At the PBEsol on HSE06 geometries level, germanium replacing silicon next to interstitial potassium in α-quartz SiO₂ in P3₂21, no. 154 (charge 0, spin 1/2, about C1 symmetry, nucleus: Ge with 4 O at 1.83 to 1.90 Å, part of the defect and with the most spin) (remark: this charge is never the stable one; the isotropic part lacks core polarization) shows an isotropic component of the germanium-73 hyperfine tensor of -772 MHz and a ⁷³Ge axial hyperfine parameter b (defined by A∥ = a + 2b) of -10.8 MHz.
According to r2SCAN on HSE06 geometries, tin replacing hafnium next to interstitial nitrogen in baddeleyite-type HfO₂ (charge 0, spin 1/2, about C1 symmetry) has a combined contribution of all hafnium atoms to the net spin magnetisation of 0.03 electrons, a combined contribution of all nitrogen atoms to the net spin magnetisation of 0.53 electrons, a combined contribution of all oxygen atoms to the net spin magnetisation of 0.45 electrons and a combined contribution of all tin atoms to the net spin magnetisation of 0.00 electrons.
At the LAK on r2SCAN geometries level, Zn₂SnO₄ (P₄₁₂₂) doped to 3.1×10²¹ cm⁻³ with Ta on the Sn sublattice (25% of sites) (periodic array of neutral dopants, at the undoped r2SCAN lattice, no spin-orbit coupling) (remark: not checked against measurements; one dopant per cell can't show mixed charge states) shows a number of free electrons per dopant atom of 1.
At the transition-state theory on r2SCAN+rVV10 level, the reaction Si-N + HBr → Si-Br + H-N of one molecule with one Si-N bond in amorphous-phase Hf₂Si₂O₅N₂ (at one 1.75 Å bond picked for a low transition state and as typical, with the attacked Si bonded to 2 O and 2 N, and the leaving N to 3 Si at angles of 110° and 120° to the bond) (remark: not checked against measurements; a learned potential made the glass; other bonds change too; may be several orders of magnitude too high; the search is unsure in glasses with a metal; the attacked bond doesn't fully break; a higher saddle may lie on the way; no tunnelling or back reaction) shows a common logarithm of the rate per bond in s⁻¹ at sorption equilibrium with 1 bar of gas at 25 °C of -25.5.